Calculated properties

Calculations on C15H17N3O3 (No. 2) with r²SCAN+rVV10 yield an energy above hull of 186 meV/atom, a cohesive energy of 4.90 eV/atom and a density of 1.40 g/cm³.